Simulation summary

α-cristobalite SiO2(101) with 4.9 single silanols per nm², band of the bend of OH bonded to Si (mixed with the motion of the slab's own bonds; Si-O stretch of OH bonded to Si; the higher in wavenumber of 2 such; 4 modes per cell) at the reacting site before the step O-H* + Hf(OMe)4 → O-Hf(OMe)3* + MeOH, 1.6 nm² cell by PBEsol (remark: such values missed their lab check in r2SCAN+rVV10) -> harmonic wavenumber (intensity-weighted mean) 979 cm-1
diamond-cubic germanium, Au_Ge center, N↑ − N↓ equivalent to 1 μB at q = 0 and 0 μB at q = -1 by HSE06 (remark: the spin is unsure; such barriers missed their lab check, and real ones can be far lower) -> Marcus capture barrier (electron capture at charge 0) 1.04 eV
amorphous Si3N4 with surface densities of 4.3 NH2 and 4.3 NH per nm², reaction [CH3O3S]* + HfCp(NMe2)3 → NMe2* + [CH3O3S]Hf(C5H5)(NMe2)2 (HfCp(NMe2)3 = (cyclopentadienyl)tris(dimethylamido)hafnium) at a full inhibitor layer of methanesulfonic acid (bound by MeSO3H + NH2* → CH3SO3* + NH3; 3.4 per nm²), less one molecule per cell,, supercell area 1.16 nm², p_gas = 10 Pa by transition-state theory on rev-vdW-DF2//r2SCAN+rVV10 (remark: not checked against measurements; a higher saddle may lie on the way; an unconfirmed saddle; its edge-sharing tetrahedra may be unusually reactive; one patch of a glass that a learned potential made; the slab has a lower form; with estimated vibrations) -> log10 of the rate constant of the reaction from the adsorbed state in s⁻¹ (250 °C) -20.4
a free-standing (101) film of 8 cation layers cut from polar orthorhombic (Pca21) HfO2, polar axis c, at +1.5% biaxial strain, bare by one-shot HSE06 on r2SCAN+rVV10 orbitals and geometries (remark: not checked against measurements; it may have no barrier to the lower form; only metastable; the k-mesh can miss a band edge) -> ionisation energy (polarization's positive face) 5.43 eV, ionisation energy (polarization's negative face) 7.54 eV, electron affinity (polarization's positive face) 1.58 eV, electron affinity (polarization's negative face) 3.70 eV, calculated band gap (counting any surface states) 3.85 eV
the aqueous cleavage of the Si-Si bond of Si(GeH3)(SiH3)(OH)-SiH3 (a cluster model of SiGe) by HF, 3 further explicit waters, etchant at 1 mol/L, associative path by B3LYP-D4/C-PCM (remark: this method missed its lab check) -> Gibbs energy rise at 25 °C (between the two points that set ωB97M-V's barrier) 106.5 kJ/mol
antiparallel bilayer SnSe2 sliding from AbC AcB to AbC BaC stacking, under a normal load of 8 GPa, stacking sequence read from the bottom, uppercase = anion by rev-vdW-DF2 (remark: not checked against measurements; sensitive to the choice of valence shells) -> sliding barrier 98.51 meV per unit cell, sliding barrier per area 7.721 meV/Å², peak interlayer shear stress 1751 MPa
inward diffusion of F at the Al-terminated γ-TiAl(110) surface, indices of the four-atom cell, 1.5 F atoms/nm², from its most stable site up to 2.15 Å deep to that 2.15 to 5 Å deep by RPBE on rescaled rev-vdW-DF2 geometries (remark: not checked against measurements) -> overall barrier (without zero-point energy) 0.53 eV
InGaZnO4 (amorphous, low density, 4.75 g/cm³), O atom (bonded to 1 In, 2 Ga and 1 Zn; to 1 In and 2 Ga without the defect; 3.13 Å from the defect) at interstitial H (charge +1; as a hydroxyl; nearest metals Ga at 2.2 Å, Zn at 2.3 Å, Zn at 2.4 Å, In at 3.1 Å and Ga at 3.1 Å) by HSE06 on r2SCAN geometries (remark: such values missed their lab check; a learned potential made the glass; includes a lasting rearrangement of the glass) -> quadrupole coupling C_Q of ¹⁷O -3.56 MHz
amorphous HfO2 sandwiched between two Pt(111) electrodes, Pt atom (bonded to 12 Pt at 2.74 to 2.83 Å; 4.6 Å into the electrode from the electrode's outer plane) in a stack by PBEsol ΔSCF on r2SCAN geometries (remark: atoms' shifts narrowly missed their lab check; one small model of the interface; the stack has a lower, rebuilt form) -> core-level Pt 4f binding-energy shift (relative to the mean line inside the electrode) 0.00 eV, initial-state part of the Pt 4f shift (relative to the mean line inside the electrode) 0.00 eV, final-state (screening) part of the Pt 4f shift (relative to the mean line inside the electrode) 0.00 eV
gas-phase reaction SiCl3N(C(CH3)(NCH3))(CH3) → SiCl3N(C(CH3)(N))(CH3) + CH3 by a collision-limit estimate on ωB97M(2)//PBE0-D3(BJ) with Lindemann falloff (remark: not checked against measurements) -> log10 of an upper bound on the rate constant in s⁻¹ (300 °C, in 100 Pa of N2) -13.7
alpha-beryllium oxide, Ru_Be center by r2SCAN with HSE06 band edges (remark: less sure for a partly filled d or f shell; the host's gap may be too narrow) -> transition level above valence band (+1/0) 4.01 eV, transition level below conduction band (+1/0) 5.56 eV, transition level above valence band (0/-1) 5.71 eV, transition level below conduction band (0/-1) 3.86 eV, transition level above valence band (-1/-2) 7.75 eV, transition level below conduction band (-1/-2) 1.82 eV
amorphous In-Ga oxide (In:Ga = 1:5), O atom (bonded to 1 In and 2 Ga at 1.88 to 2.09 Å), defect-free, quenched sample 1 by r2SCAN with semicore states (remark: such values missed their lab check; a learned potential made the glass) -> quadrupole coupling C_Q of ¹⁷O 6.00 MHz